DFT results

Crystal & Symmetry & Method & Result & expt. \\
\hline
AlNiV & Cmcm & r2SCAN & mass per unit volume 6.07 g cm⁻³; ΔE vs. competing phases 29 meV/atom; E_coh 4.75 eV atom⁻¹; total density of states (TDOS) at E_F 0.85 per eV per atom & - \\
Cu₂OF₂ & Fddd & r2SCAN+U & mass per unit volume 4.14 g cm⁻³; ΔE vs. competing phases 70 meV/atom & - \\
Fe₄VTi₅ & P4/mmm & r2SCAN & mass per unit volume 6.42 g cm⁻³; ΔE vs. competing phases 9 meV/atom; E_coh 4.85 eV atom⁻¹; total density of states (TDOS) at E_F 0.46 per eV per atom & - \\
MgHgSn2P4 & I-4 & r2SCAN & mass per unit volume 4.83 g cm⁻³; ΔE vs. competing phases 36 meV/atom; E_coh 2.99 eV atom⁻¹ & - \\
KCl₅ & Cm & rev-vdW-DF2 & mass per unit volume 2.01 g cm⁻³ & - \\
anti-bixbyite Mg₃P₂ & - & r2SCAN & mass per unit volume 2.07 g cm⁻³; ΔE vs. competing phases -212 meV/atom; E_coh 3.20 eV atom⁻¹ & density 2.055 g/cm³ \\
BiAgPd₂ & Fm-3m & r2SCAN+rVV10 & mass per unit volume 12.31 g cm⁻³; ΔE vs. competing phases 10 meV/atom; E_coh 3.86 eV atom⁻¹; total density of states (TDOS) at E_F 0.33 per eV per atom & - \\
Ti3FeAs2 & P-4m2 & r2SCAN & mass per unit volume 6.40 g cm⁻³; ΔE vs. competing phases 45 meV/atom; E_coh 4.88 eV atom⁻¹; total density of states (TDOS) at E_F 0.58 per eV per atom & - \\